DFT results

Calculations on a freestanding [111]-oriented nanowire, 0.81 nm in diameter, of cubic Ir [Fm-3m, #225] (periodic cell of 24 atoms, current parallel to the wire, at 300 K) with PBEsol on rescaled r2SCAN geometries (remark: not checked against measurements; functionals differ widely on its moments; the k-mesh may miscount a channel) yield a G_ball of 3.67 G₀, a Sharvin conductance per unit area of 0.559 ×10¹⁵ S/m², a ballistic conductance per unit area normalised by its bulk value of 0.290 and a (σ/τ)/(σ/τ)_bulk at equal constant τ of 0.0478.

With RPBE on rescaled r2SCAN geometries, we obtain for a freestanding [100]-oriented nanowire, 1.2 nm in diameter, of cubic PtAl [P213, #198] (longitudinal transport at 300 K, one 38-atom Al19Pt19 unit per period) (remark: not checked against measurements) a G_ball of 3.20 G₀, a Sharvin conductance per unit area of 0.214 ×10¹⁵ S/m², a ballistic conductance per unit area normalised by its bulk value of 0.923 and a (σ/τ)/(σ/τ)_bulk at equal constant τ of 0.387.

Calculations on a freestanding [100]-oriented nanowire, 0.61 nm in diameter, of cubic Cu [Fm-3m, #225] (periodic cell of 9 atoms, current parallel to the wire, at 300 K) with r²SCAN (remark: not checked against measurements) yield a G_ball of 5.49 G₀, a Sharvin conductance per unit area of 1.48 ×10¹⁵ S/m², a ballistic conductance per unit area normalised by its bulk value of 1.34 and a (σ/τ)/(σ/τ)_bulk at equal constant τ of 1.11.

Calculations on a free-standing 1.08 nm diameter [100] nanowire of CoSi [P213] (38 atoms per repeat, as Co19Si19, 300 K, current along the wire) with r²SCAN (remark: not checked against measurements; magnetic here, unlike the bulk, perhaps spuriously; functionals differ widely on its moments) yield a G_ball of 1.29 G₀, a Sharvin conductance per unit area of 0.109 ×10¹⁵ S/m², a ballistic conductance per unit area normalised by its bulk value of 1.66, a (σ/τ)/(σ/τ)_bulk at equal constant τ of 1.22 and a majority-spin fraction of the ballistic conductance of 17 %.